Computed values

tetragonal MgO3Pb2 (space group P4mm, tetragonal), As substituting for O (site 3 of 3), x_As = 16.7% by rev-vdW-DF2 => mean distance from the doped site to its 2 nearest neighbours 2.888 Å, change in volume per atom -1.049 %
tetragonal C2Ca3Hf3Sn2 (space group P-4m2, tetragonal), Ta substituting for Hf (site 1 of 2), x_Ta = 16.7% by DFT-r2SCAN (remark: doubtful) => mean distance from the doped site to its 2 nearest neighbours 2.404 Å
cubic GeO6Sr2Ti (space group Fm-3m, cubic), P substituting for O, 1-in-24 replacement by DFT-PBEsol => mean distance from the doped site to its 2 nearest neighbours 2.182 Å, change in volume per atom 4.366 %
I-AuBr, Cd substituting for Au, x_Cd = 25% by PBE+D3(BJ) => mean distance from the doped site to its 2 nearest neighbours 2.857 Å, change in volume per atom 1.849 %
CsI3 (space group Pnma), Te substituting for I (4-fold site), 1 in 24 by DFT-PBEsol (remark: doubtful: the result may have an error that comes from the set-up or the analysis) => mean distance from the doped site to its 2 nearest neighbours 2.930 Å